crystal, space group, theory, density of states within about 0.2 eV of the Fermi level [states/eV per atom]
rhombohedral Ca₂O₆TaZr, "R3, no. 146", r2SCAN meta-GGA, 0.286